First-principles data

With r²SCAN, we obtain for the (10-10) surface plane of BaIrGa2 (P63/mmc, no. 194) (7.4 Å film) a surface energy per unit area of 0.98 J/m².
With GGA-PBEsol, we obtain for the (110) surface plane of fluorite-type PtSn2 (11.4 Å film) a surface energy per unit area of 0.75 J/m².
Calculations on the (100) surface plane of Sr3Au2In7 (C2/m, no. 12) (5.0 Å film) with HSE (remark: doubtful: it includes the strain energy of another functional's geometry) yield a surface energy per unit area of 0.60 J/m².
With GGA-PBEsol, we obtain for the (100) surface plane of In5N2P2Sb (I-4m2, no. 119) (3.9 Å film) a surface energy per unit area of 0.47 J/m².
With MACE-MPA-0 (machine-learned potential), we obtain for the (100) surface plane of TbCuSb2 (P4/nmm, no. 129) (8.6 Å film) a surface energy per unit area of 0.67 J/m².
With r²SCAN, we obtain for the (010) surface plane of Mg2CdZnS4 (Cm, no. 8) (9.9 Å film) a surface energy per unit area of 0.54 J/m².
With HSE, we obtain for the (001) surface plane of Fe8Sn (I4/mmm, no. 139) (3.6 Å film) (remark: doubtful: it includes the strain energy of another functional's geometry) a surface energy per unit area of 0.70 J/m².
Calculations on the (010) surface plane of Sc4CN (C2/m, no. 12) (6.5 Å film) with HSE (remark: doubtful: it includes the strain energy of another functional's geometry) yield a surface energy per unit area of 1.96 J/m².
Calculations on the (100) surface plane of BaMnIrAs2 (I-4m2, no. 119) (5.9 Å film) with SevenNet-0 (machine-learned potential) (remark: not the ground state) yield a surface energy per unit area of 0.67 J/m².
Calculations on the (100) surface plane of PtAl3 (Pnma, no. 62) (6.8 Å film) with AM05 (remark: doubtful: it includes the strain energy of another functional's geometry) yield a surface energy per unit area of 1.52 J/m².
Calculations on the (110) surface plane of InGaNAs (Pmc21, no. 26) (6.6 Å film) with LDA (remark: doubtful: it includes the strain energy of another functional's geometry) yield a surface energy per unit area of 0.74 J/m².
Calculations on the (11-20) surface plane of Cr3N (P6322, no. 182) (4.6 Å film) with GGA-PBEsol (remark: doubtful: this method may have relaxed the cell to another structure than the given one) yield a surface energy per unit area of 3.06 J/m².